Calculations on a neutral vacant gold site in Y2Ir3AuSi4 (C222) (40 atoms/cell) with DFT (r2SCAN) yield a DOS within ~0.4 eV of E_F of 0.477 states/eV per atom.
With DFT (r2SCAN), we obtain for a neutral vacant sulfur site (site 2 of 3) in HfZrS3Te (P-3m1) (36 atoms/cell) a DOS within ~0.4 eV of E_F of 0.358 states/eV per atom.
With hybrid DFT (HSE06), we obtain for ZrTiPt2Pd4 (P4/mmm) (remark: doubtful: the average over energy may be far from the value at the Fermi level itself, and can even change the other way) a DOS within ~0.4 eV of E_F of 0.280 states/eV per atom.
Calculations on MoPd12Sn3 (P4/mmm) with DFT (PBEsol) yield a DOS within ~0.4 eV of E_F of 0.515 states/eV per atom, a spin polarization around the Fermi energy of 11.95 % and a maximum site-projected spin moment of 0.628 μ_B.
With hybrid DFT (HSE06), we obtain for a neutral vacant silver site in MgYAgCu (F-43m) (32 atoms/cell) a DOS within ~0.4 eV of E_F of 0.585 states/eV per atom.
With DFT (PBEsol), we obtain for CoAl11 (P-3m1) a DOS within ~0.4 eV of E_F of 0.480 states/eV per atom, a spin polarization around the Fermi energy of -8.38 % and a maximum site-projected spin moment of 0.580 μ_B.
With DFT (PBEsol), we obtain for an aluminum-for-iron substitution in full-Heusler FeCo2Ge (1 out of 8) a DOS within ~0.4 eV of E_F of 1.030 states/eV per atom, a M_tot per cell of 40.42 μ_B and a maximum site-projected spin moment of 2.795 μ_B.
Calculations on a neutral Ti vacancy (14-fold site) in ScTi4Rh5 (P4/mmm) (40-atom cell) with hybrid DFT (HSE06) yield a DOS within ~0.4 eV of E_F of 0.644 states/eV per atom.
Calculations on an arsenic-for-rhodium substitution in Cr3Si-type Nb3Rh (1 out of 8) with hybrid DFT (HSE06) yield a DOS within ~0.4 eV of E_F of 0.549 states/eV per atom.
With DFT (PBEsol), we obtain for Mn6Cu5AuGa6 (C2/m) (dopants on nearby sites) a DOS within ~0.4 eV of E_F of 0.579 states/eV per atom, a spin polarization around the Fermi energy of -31.70 %, a M_tot per cell of 35.3 μ_B, a maximum site-projected spin moment of 3.096 μ_B and a defect–defect interaction energy (negative if attractive) of -0.077 eV.
With hybrid DFT (HSE06), we obtain for neutral manganese on the hafnium site in Hf2Mn3Fe (R-3m) (24 atoms/cell) (remark: doubtful: the average over energy may be far from the value at the Fermi level itself, and can even change the other way) a DOS within ~0.4 eV of E_F of 0.389 states/eV per atom.
Calculations on a tellurium-for-sulfur substitution (site 1 of 2) in Sc8As3SeS4 (R-3m) (1 out of 8) with DFT (PBEsol) yield a DOS within ~0.4 eV of E_F of 0.434 states/eV per atom.